DFT results

MS1 run on HfTeSe (C2/m) (remark: doubtful: it includes the strain energy of another functional's geometry) finished: ΔH_mix relative to HfSe2 (P-3m1) and HfTe2 (P-3m1) = 3.250 meV/atom